First-principles data

Crystal; Space group; Method; Calculated band gap [eV]
Bi4Sn3GeO14; R-3m; DFT-PBE; 2.66